First-principles data

Task: estimate the optB88-vdW//rev-vdW-DF2 result for the reaction HCOOH* + F* → HCOO* + HF* on W(110) (remark: the same calculation in rev-vdW-DF2 missed its lab check; the top lies below the separated reactants or products).
Answer: E<sub>a</sub> relative to separately adsorbed reactants 0.36 eV

Q: What does optB88-vdW//rev-vdW-DF2 give for the MoO(OH)* + H* → MoO* + H<sub>2</sub>O* step on the (110) surface of Mo (remark: the same calculation in rev-vdW-DF2 missed its lab check; the saddle is only one stage's, and another may be higher; DFT didn't follow the whole path)?
A: The E<sub>a</sub> relative to separately adsorbed reactants is 1.90 eV.

Q: What does optB88-vdW//rev-vdW-DF2 give for the CH<sub>2</sub>CH* + O* → CH<sub>2</sub>C* + OH* step on the (111) surface of Ir (remark: the same calculation in rev-vdW-DF2 missed its lab check)?
A: The E<sub>a</sub> relative to separately adsorbed reactants is 1.32 eV.

Q: What does optB88-vdW//rev-vdW-DF2 give for the reaction CH2CHCH2* + O* → CH2CHCH* + OH* on Rh(211) (remark: the same calculation in rev-vdW-DF2 missed its lab check)?
A: The E<sub>a</sub> relative to separately adsorbed reactants is 1.72 eV.

Task: estimate the optB88-vdW//rev-vdW-DF2 result for the reaction Me-amd* + O* → CH3NC(CH3)NCH2* + OH* on Ru(10-15) (Me-amd: N,N'-dimethylacetamidinate) (remark: the same calculation in rev-vdW-DF2 missed its lab check).
Answer: E<sub>a</sub> relative to separately adsorbed reactants 1.71 eV

Task: estimate the r2SCAN+rVV10//rev-vdW-DF2 result for cyclo[CH(O)CH<sub>2</sub>CHCHCHCHCH<sub>2</sub>CH](ads) + O(ads) → cyclo[C(O)CH<sub>2</sub>CHCHCHCHCH<sub>2</sub>CH](ads) + OH(ads) on Cu(111) (remark: the same calculation in rev-vdW-DF2 missed its lab check).
Answer: E<sub>a</sub> relative to separately adsorbed reactants 1.57 eV

Q: What does r2SCAN+rVV10//rev-vdW-DF2 give for the CH<sub>3</sub>CH(CH<sub>3</sub>)NCHCNC(CH<sub>2</sub>)CH<sub>2</sub>* + O* → CH<sub>3</sub>CH(CH<sub>2</sub>)NCHCNC(CH<sub>2</sub>)CH<sub>2</sub>* + OH* step on the (111) surface of Ni (remark: the same calculation in rev-vdW-DF2 missed its lab check; its magnetic state may differ from rev-vdW-DF2's)?
A: The E<sub>a</sub> relative to separately adsorbed reactants is 1.27 eV.